{"compound": "niobium metal", "method": "GGA-PBEsol", "density ρ [g/cm3]": 8.825, "mean nearest-neighbor separation [Å]": 2.832, "a-axis lattice constant [Å]": 3.270, "average Nb-site bond length (8 nearest neighbors) [Å]": 2.832, "expt.": "density 8.6 g/cm³ (fibre), a = 3.307 Å (bcc)"}
{"compound": "hexagonal NbSn3Te8", "space_group": "P-6m2, #187", "method": "PBE+D3(BJ)", "density ρ [g/cm3]": 7.030, "mean nearest-neighbor separation [Å]": 2.973, "a-axis lattice constant [Å]": 3.954, "c lattice constant [Å]": 25.65, "average Te-site bond length (3 nearest neighbors) [Å]": 2.986}
{"compound": "In2AlN3", "space_group": "I-4m2", "method": "GGA-PBE", "density ρ [g/cm3]": 5.882, "mean nearest-neighbor separation [Å]": 2.056, "a-axis lattice constant [Å]": 3.402, "c lattice constant [Å]": 14.57, "average N-site bond length (4 nearest neighbors) [Å]": 2.095}
{"compound": "anatase-type ZrO2", "space_group": "I41/amd", "method": "DFT-LDA", "density ρ [g/cm3]": 4.883, "mean nearest-neighbor separation [Å]": 2.054, "a-axis lattice constant [Å]": 3.976, "c lattice constant [Å]": 10.60, "closest interatomic contact involving zirconium [Å]": 2.054, "expt.": "ZrO2 (phase not stated): density 5.75 g/cm³ (ceramic, listed as bulk density)"}
{"compound": "AuMn2VO4", "space_group": "Pmmm", "method": "DFT-LDA", "density ρ [g/cm3]": 8.099, "mean nearest-neighbor separation [Å]": 2.001, "a-axis lattice constant [Å]": 2.901, "lattice parameter b [Å]": 3.994, "c lattice constant [Å]": 7.462, "average V-site bond length (6 nearest neighbors) [Å]": 1.961}
{"compound": "orthorhombic germylene", "space_group": "P2_12_12_1, #19", "method": "r2SCAN+rVV10", "remark": "doubtful: two programs disagree under rev-vdW-DF2", "density ρ [g/cm3]": 3.354, "a-axis lattice constant [Å]": 4.447, "c lattice constant [Å]": 7.467}
{"compound": "cubic Pd4SnN4", "space_group": "P-43m, #215", "method": "GGA-PBEsol", "density ρ [g/cm3]": 7.885, "mean nearest-neighbor separation [Å]": 2.154, "a-axis lattice constant [Å]": 5.019, "average Pd-site bond length (4 nearest neighbors) [Å]": 2.204}
{"compound": "Ru3Fe2AlO9", "space_group": "Cmmm", "method": "GGA-PBEsol", "remark": "not the ground state; doubtful", "density ρ [g/cm3]": 6.165, "mean nearest-neighbor separation [Å]": 1.902, "a-axis lattice constant [Å]": 5.899, "lattice parameter b [Å]": 15.93, "c lattice constant [Å]": 3.358, "average Ru-site bond length (12 nearest neighbors) [Å]": 2.617}
{"compound": "monoclinic Ag4Ga4SSe7", "space_group": "Pm, #6", "method": "rev-vdW-DF2", "density ρ [g/cm3]": 5.542, "mean nearest-neighbor separation [Å]": 2.445, "a-axis lattice constant [Å]": 6.959, "lattice parameter b [Å]": 4.030, "c lattice constant [Å]": 13.87, "conventional-cell β [°]": 94.16}
{"compound": "WC-type molybdenum mononitride", "method": "PBE+D3(BJ)", "density ρ [g/cm3]": 9.195, "mean nearest-neighbor separation [Å]": 2.169, "a-axis lattice constant [Å]": 2.845, "c lattice constant [Å]": 2.834, "closest interatomic contact involving molybdenum [Å]": 2.169, "expt.": "a = 2.86, c = 2.804 Å (WC type); MoN (phase not stated): density 9.18 g/cm³"}
{"compound": "monoclinic ZrNb3C2N2", "space_group": "Pm, #6", "method": "r2SCAN meta-GGA", "density ρ [g/cm3]": 7.558, "mean nearest-neighbor separation [Å]": 2.230, "a-axis lattice constant [Å]": 5.291, "lattice parameter b [Å]": 3.045, "c lattice constant [Å]": 5.754, "conventional-cell β [°]": 90.48}
{"compound": "CeTe", "space_group": "Fm-3m", "system": "-0.75% biaxial strain in the (001) plane", "method": "GGA-PBEsol", "density ρ [g/cm3]": 7.456, "mean nearest-neighbor separation [Å]": 3.093, "distance from cerium to the closest atom in its first coordination shell [Å]": 3.093, "maximum distance from Ce to its first-shell neighbors [Å]": 3.117, "relative change in the (001) interplanar spacing [%]": 0.021}
{"compound": "hexagonal Ta2VP3", "space_group": "P-6, #174", "method": "GGA-PBEsol", "density ρ [g/cm3]": 8.406, "mean nearest-neighbor separation [Å]": 2.403, "a-axis lattice constant [Å]": 6.087, "c lattice constant [Å]": 3.114, "average P-site bond length (5 nearest neighbors) [Å]": 2.428}
{"compound": "tetragonal CaLa2Te4", "space_group": "I-42d, #122", "method": "r2SCAN meta-GGA", "density ρ [g/cm3]": 6.019, "mean nearest-neighbor separation [Å]": 3.216, "a-axis lattice constant [Å]": 9.656, "c lattice constant [Å]": 9.803, "average Te-site bond length (9 nearest neighbors) [Å]": 3.487}
{"compound": "cubic STO", "space_group": "Pm-3m, #221", "system": "-0.8% [110] uniaxial strain", "method": "GGA-PBEsol", "density ρ [g/cm3]": 5.187, "mean nearest-neighbor separation [Å]": 2.100, "distance from titanium to the closest atom in its first coordination shell [Å]": 1.941, "maximum distance from Ti to its first-shell neighbors [Å]": 1.950, "average strain perpendicular to the loading direction [%]": 0.184, "expt.": "unstrained SrTiO3 (cubic, Pm-3m): density 5.1 g/cm³ (298 K)"}
{"compound": "magnetite (ferroferric oxide)", "system": "-2% [001] uniaxial strain", "method": "GGA-PBEsol", "density ρ [g/cm3]": 5.471, "mean nearest-neighbor separation [Å]": 1.897, "distance from oxygen to the closest atom in its first coordination shell [Å]": 1.853, "maximum distance from O to its first-shell neighbors [Å]": 2.036, "average strain perpendicular to the loading direction [%]": 0.774, "expt.": "unstrained Fe3O4 (Fd-3m): density 5.18 g/cm³ (298 K)"}
{"compound": "KHg3O2", "space_group": "Pmma", "method": "PBE+D3(BJ)", "density ρ [g/cm3]": 7.025, "mean nearest-neighbor separation [Å]": 2.375, "a-axis lattice constant [Å]": 8.022, "c lattice constant [Å]": 5.801, "average K-site bond length (2 nearest neighbors) [Å]": 2.517}
{"compound": "rhombohedral yttrium orthoaluminate", "space_group": "R3m, #160", "method": "PBE+D3(BJ)", "density ρ [g/cm3]": 4.325, "mean nearest-neighbor separation [Å]": 2.066, "a-axis lattice constant [Å]": 3.379, "c lattice constant [Å]": 19.09, "average Y-site bond length (4 nearest neighbors) [Å]": 2.068, "expt.": "YAlO3 (perovskite, Pnma): density 5.35 g/cm³ (from unit-cell volume)"}
{"compound": "PdPt2", "space_group": "Immm", "method": "GGA-PBEsol", "density ρ [g/cm3]": 18.55, "mean nearest-neighbor separation [Å]": 2.753, "a-axis lattice constant [Å]": 2.753, "lattice parameter b [Å]": 3.907, "c lattice constant [Å]": 8.268, "average Pt-site bond length (12 nearest neighbors) [Å]": 2.757}
{"compound": "tetragonal ordered Sn0.625Ge0.375O", "space_group": "P4mm, #99", "system": "P4mm ordering, 17% unlike pairs", "method": "rVV10", "density ρ [g/cm3]": 5.618, "mean nearest-neighbor separation [Å]": 2.203, "a-axis lattice constant [Å]": 3.807, "c lattice constant [Å]": 19.16}
{"compound": "rhombohedral Hf2Nb3C5", "space_group": "R-3m, #166", "method": "r2SCAN meta-GGA", "density ρ [g/cm3]": 9.891, "mean nearest-neighbor separation [Å]": 2.260, "a-axis lattice constant [Å]": 3.206, "c lattice constant [Å]": 39.37, "average Nb-site bond length (6 nearest neighbors) [Å]": 2.255}
{"compound": "CuAu-ordered GaAlN2", "space_group": "P-4m2", "method": "DFT-LDA", "density ρ [g/cm3]": 4.845, "mean nearest-neighbor separation [Å]": 1.896, "a-axis lattice constant [Å]": 3.120, "c lattice constant [Å]": 4.391, "average N-site bond length (4 nearest neighbors) [Å]": 1.908}
{"compound": "monoclinic NbMoS4", "space_group": "Cm, #8", "method": "r2SCAN+rVV10", "density ρ [g/cm3]": 4.702, "mean nearest-neighbor separation [Å]": 2.422, "a-axis lattice constant [Å]": 12.25, "lattice parameter b [Å]": 3.266, "c lattice constant [Å]": 5.668, "conventional-cell β [°]": 98.94}
{"compound": "NaCl-type tin(II) sulfide", "method": "GGA-PBE", "density ρ [g/cm3]": 5.005, "mean nearest-neighbor separation [Å]": 2.924, "a-axis lattice constant [Å]": 5.849, "average Sn-site bond length (6 nearest neighbors) [Å]": 2.924, "expt.": "a = 5.8 Å (NaCl type, 298 K); SnS (Pnma): density 5.08 g/cm³ (288 to 298 K)"}